DFT results

With DFT-LDA, we obtain for the IrRh(110) surface (space group Pmmn) (11.0 Å film) a surface energy of 3.01 J/m^2.

Calculations on RuIn2BiO8 (space group Cmmm) with HISS (remark: doubtful: a missing or small moment may come from starting with too little spin, or none) yield a largest local spin magnetic moment μ_spin of 0.719 μ_B.

Calculations on a neutral Cu interstitial in CuI2O6 (space group P21/m) (36-atom cell) with rVV10 yield a M_tot per cell of 3 μ_B and a largest local spin magnetic moment μ_spin of 0.490 μ_B.

With HISS, we obtain for the ZnBi2F8(010) surface (space group C2/m) (3.7 Å film) an ionisation energy of 9.10 eV.

Calculations on ordered Zn0.5Hg0.5As2 (space group F222) with HSE06 hybrid DFT (remark: doubtful) yield a calculated energy gap of 0.32 eV.

As measured, AlSb (F-43m) has a band gap of 1.62 eV (cubic, 298 K). Calculations on AlSb with HSE06 hybrid DFT yield a calculated maximum bandgap in the neighbourhood of the Fermi energy of 1.841 eV and a calculated gap between the highest occupied and lowest unoccupied levels of 1.841 eV.

With r2SCAN meta-GGA, we obtain for ordered Ba0.75Ca0.25 (space group P4/mmm) a calculated energy gap of 0.00 eV.

With DFT (PBEsol), we obtain for V5Se2S2 (space group C2/m) a heat of formation of -0.89 eV per atom.